Crystal	Symmetry	Case	Theory	Remark	Result
CuCoTiSe4	Imma	-	PET-OMat-S (machine-learned potential)	-	formation energy -0.58 eV/atom
HfZrTi3N5	I4mm	neutral Ti-on-Hf antisite, 50-atom cell	DFT-r2SCAN	-	density of states within about 0.4 eV of the Fermi level 0.415 states/eV per atom
TiRh2Sn	I4/mmm	-	DFT (LDA)	-	density of states within about 0.4 eV of the Fermi level 0.648 states/eV per atom
YCuMnGe2	I-4m2	neutral Mn vacancy, 25-atom cell	DFT-HSE06	-	density of states within about 0.4 eV of the Fermi level 0.282 states/eV per atom; spin polarisation near the Fermi level -24.71 %; net spin moment of the cell 16.47 μB; largest spin moment on one atom 4.046 μB
Zr8C2SO	C2/m	-	DFT-HSE06	-	volume 17.5 Å³/atom
LaAg5	F-43m	neutral lanthanum antisite on the silver site (16-fold site), 24-atom cell, La-rich	DFT (LDA)	doubtful: it includes the strain energy of another functional's geometry	formation energy -0.10 eV
MgNbPd6	P4/mmm	neutral palladium-site vacancy (next to 4 Mg and 8 Pd), 32-atom cell	DFT (LDA)	-	density of states within about 0.4 eV of the Fermi level 0.521 states/eV per atom
Ba4SbTe2Br	I4/mmm	(100) surface, 6.9 Å film	DFT-HSE06	-	theoretical band gap 1.59 eV
GaAlSSe2	Cc	-	DFT-PBEsol	-	formation energy -0.74 eV/atom
MgNbCo2	-	film with its surfaces parallel to the (110) planes, about 9 Å thick, with Rh for the outermost Co	DFT-HSE06	-	theoretical band gap 0.00 eV
Cs2KI3	P-3m1	-	r2SCAN+SOC	doubtful: it includes the strain energy of another functional's geometry	formation energy -1.86 eV/atom
GdCd3	P63/mmc	-	DFT-HSE06	-	theoretical band gap 0.00 eV
CoNiCu6	P3m1	-	SevenNet-l3i5 (machine-learned potential)	without LO-TO splitting	highest zone-center phonon frequency 275 cm-1
Ba2Au5As3	P-4m2	neutral Au vacancy (site 4 of 4), 30-atom cell	DFT-r2SCAN	-	density of states within about 0.4 eV of the Fermi level 0.255 states/eV per atom
Hf3Ti2TaN6	C2/m	(010) surface, 14.0 Å film	HISS	-	work function 2.98 eV
Gd6FeBi2	P-62m	cadmium-for-bismuth substitution, 1 in 6	MACE-MPA-0 (machine-learned potential)	-	substitution energy 1.60 eV